{"compound": "tetragonal Mg₂TiAu₃", "space_group": "P4/mmm", "system": "(110) surface, 4.5 Å film", "method": "GGA-PBEsol", "workfunction [eV]": 4.02}
{"compound": "tetragonal Ba₂GeO₄", "space_group": "I4/mmm", "system": "point defect Na(Ba), 1 in 10", "method": "SOGGA11", "cell spin magnetic moment [μB]": 1, "largest on-site spin moment [μB]": 0.052}
{"compound": "orthorhombic ordered In₀.₄Ga₀.₆As₀.₄Sb₀.₆", "space_group": "Imm2", "system": "(100) surface, 4.3 Å film", "method": "HISS", "theoretical band gap [eV]": 1.37}
{"compound": "CoNiSi2", "space_group": "Pmc21", "system": "(010) surface, 17.3 Å film", "method": "r²SCAN+rVV10", "electronic density of states near the Fermi level (within about 0.2 eV) [states/eV per atom]": 0.371}
{"compound": "cubic ordered Sr₀.₂₅Ca₀.₇₅Se", "space_group": "Pm-3m", "method": "GGA-PBEsol", "largest normal-mode wavenumber at the simulation cell's Brillouin-zone center [cm-1]": 187.9, "enthalpy of mixing ΔH_mix from the Fm-3m end members SrSe and CaSe [meV/atom]": 20.62}
{"compound": "Sc3Se2S2", "space_group": "C2/m", "system": "(110) surface, 3.5 Å film", "method": "GGA-PBEsol", "remark": "doubtful: a missing or small moment may come from starting with too little spin, or none", "theoretical band gap [eV]": 0.00}
{"compound": "trigonal HfTi₂Te₆", "space_group": "P-31m", "system": "2D form, 4 layers", "method": "r²SCAN+D3(BJ)", "electronic density of states near the Fermi level (within about 0.2 eV) [states/eV per atom]": 0.379}
{"compound": "tetragonal ScNi₂Cu₄", "space_group": "I4/mmm", "method": "WC", "electronic density of states near the Fermi level (within about 0.4 eV) [states/eV per atom]": 0.686}